Calculated properties

| Formula | System | Method | Remark | Result |
|---|---|---|---|---|
| free-standing (011) slab of polar orthorhombic (Pca21) HfO2 with 8 cation layers | c-axis polarization, per 37 Å² cell: 1 extra OH⁻ on the positive side, 1 extra H⁺ on the negative side | r2SCAN+rVV10 | not checked against measurements; sensitive to the arrangement of H; the k-mesh can miss a band edge | χ (bulk CBM, P⁺ surface) 2.49 eV; EA (bulk band edge, negative polar face) 1.17 eV |
| a free-standing (-111) film of 5 cation layers cut from monoclinic (P21/c) Hf0.5Zr0.5O2 | Hf and Zr in alternate planes, with 1 × (O added as a peroxide) on each face per 44 Å² cell | r2SCAN+rVV10 | not checked against measurements; the k-mesh can miss a band edge | electron affinity (EA) from the bulk conduction band minimum, higher-vacuum-level face 3.16 eV; electron affinity from the bulk CBM at the surface with the lower vacuum level 3.13 eV |
| free-standing ZrO2 slab (parent phase: antipolar orthorhombic Pbca, orientation: (100), cation layers: 7) | orientation given in the axes of a 10.1 × 5.3 × 5.1 Å cell, both faces clean | r2SCAN+rVV10 | not checked against measurements; the k-mesh can miss a band edge | electron affinity (EA) from the bulk conduction band minimum, higher-vacuum-level face 3.45 eV; electron affinity from the bulk CBM at the surface with the lower vacuum level 3.34 eV |